{"formula": "BeSnGe2As4", "sg": "I-42m", "xc": "DFT-PBEsol", "mean density of states in a window of roughly ±0.2 eV centred on E_F [states/eV per atom]": 0.445}